Task: estimate the r2SCAN+rVV10 result for RaSn(BO3)2 in R-3.
Answer: change of the mean refractive index with pressure 2.59 10⁻³ per GPa, largest stress-optic coefficient 8.4 per TPa, largest acousto-optic figure of merit for longitudinal sound 0.96 10⁻¹⁵ s³/kg and largest Brillouin figure n⁷p²/ρv 29.3 10⁻⁹ m² s/kg

Task: estimate the r2SCAN+rVV10 result for Cs2CaH4 in I4/mmm, No. 139.
Answer: change of the mean refractive index with pressure 26.50 10⁻³ per GPa, largest stress-optic coefficient 6.49 per TPa, largest acousto-optic figure of merit for longitudinal sound 15.02 10⁻¹⁵ s³/kg and largest Brillouin figure n⁷p²/ρv 222 10⁻⁹ m² s/kg

Task: estimate the r2SCAN+rVV10 result for Rb3(NO2)Br2 in P1.
Answer: change of the mean refractive index with pressure 23.89 10⁻³ per GPa, largest stress-optic coefficient 32.7 per TPa, largest acousto-optic figure of merit for longitudinal sound 17.79 10⁻¹⁵ s³/kg and largest Brillouin figure n⁷p²/ρv 182.4 10⁻⁹ m² s/kg

Q: What does r2SCAN+rVV10 give for Sn5SiO4(PO4)2 in Iba2, No. 45?
A: The change of the mean refractive index with pressure is 47.87 10⁻³ per GPa, the largest stress-optic coefficient is 13.32 per TPa, the largest acousto-optic figure of merit for longitudinal sound is 36.78 10⁻¹⁵ s³/kg and the largest Brillouin figure n⁷p²/ρv is 634 10⁻⁹ m² s/kg.